{"formula": "Ge(100)-(2×1):Cl with one Cl on each dimer atom", "case": "etch step (*Ge)GeCl3 + Cl(g) → *Ge• + GeCl4(g) (Cl• breaking the last Ge-Ge back bond; once the site has reacted with 2 Cl2), 1.28 nm² cell", "xc": "r2SCAN+rVV10", "remark": "this method missed its lab check on barriers; includes the strain of a crowded layer; semilocal DFT tends to lower or remove radicals' barriers", "forward activation barrier starting from the adsorbed reactant [eV]": 0.31, "barrier for the reverse step, starting from the adsorbed products [eV]": 3.50, "overall barrier height with desorption, max(Ej − Ei) for state j after state i [eV]": 0.34}
{"formula": "monoclinic ZrO2", "sg": "P21/c", "case": "Al on Zr's site, net spin 1 μB at charge 0 and 0 μB at charge -1", "xc": "r2SCAN meta-GGA", "remark": "the same atoms are lower as another defect; the host also self-traps holes; from an extrapolated curve; such barriers missed their lab check, and real ones can be far lower", "classical hole capture barrier at charge -1 from the configuration coordinate diagram [eV]": 0.07, "Marcus barrier for hole capture in charge state -1 [eV]": 0.11}
{"formula": "CH on the (0001) surface of cobalt", "xc": "rev-vdW-DF2", "Bader net charge Q_ads [e]": -0.51, "work function shift on adsorption at 1 adsorbate per 0.85 nm² [eV]": -0.17, "highest adsorbate normal-mode frequency (harmonic approximation) [1/cm]": 2968}
{"formula": "amorphous InGaZnO4 quenched at 270 K/ps", "case": "O atom (bonded to 1 In and 3 Zn; 3.60 Å from the defect) at an O vacancy holding one H (charge -1; as H on metal; the missing O was bonded to 1 In and 2 Ga; nearest metals Ga at 1.7 Å, Ga at 1.8 Å, In at 2.5 Å, Ga at 3.4 Å and Zn at 3.4 Å)", "xc": "r2SCAN meta-GGA", "remark": "such values missed their lab check; a learned potential made the glass; metals trap two of the electrons, and in HSE06 such forms are almost never as stable as charge +1; includes a lasting rearrangement of the glass; the sign means little, as η is near 1", "¹⁷O NMR quadrupolar coupling parameter C_Q [MHz]": -1.32, "quadrupole asymmetry parameter η": 0.92}
{"formula": "gas-phase dissociation IrCp(CO)(NMe3) → Ir(CO)(NMe3) + Cp", "xc": "ωB97M-V//ωB97X-D3(BJ)", "remark": "not checked against measurements", "bond dissociation energy (BDE) at 0 K [eV]": 3.02}
{"formula": "bare Ru(0001)", "case": "ordered monolayer of the phosphonic acid C11H25O3P (R-PO(OH)2 → RPO3H* + ½ H2, R = undecyl), 4.54 molecules per nm², 2 per cell", "xc": "r2SCAN+rVV10 on rev-vdW-DF2 geometries", "remark": "this kind of calculation missed its lab check; such changes were mostly too negative", "WF shift vs. uncoated substrate [eV]": -2.58}
{"formula": "atomic Br adsorbate/Al3Sc(111) (mixed Al/Sc termination)", "xc": "RPBE//rev-vdW-DF2", "remark": "the same calculation in rev-vdW-DF2 missed its lab check on binding energies", "free energy of adsorption with harmonic vibrational contributions at 200 °C and 10 Pa [eV]": -2.06, "free energy of adsorption with harmonic vibrational contributions at 300 °C and 10 Pa [eV]": -1.86, "free energy of adsorption with harmonic vibrational contributions at 400 °C and 10 Pa [eV]": -1.66}
{"formula": "gas-phase reaction GeH3(vinyl) → GeH2 + C2H4", "xc": "PBE0-D3(BJ)", "remark": "not checked against measurements", "enthalpy of activation at 298 K (one step) [kJ/mol]": 223.3, "entropy change from reactants to transition state at 298 K and 1 bar, one step [J/(mol K)]": 5}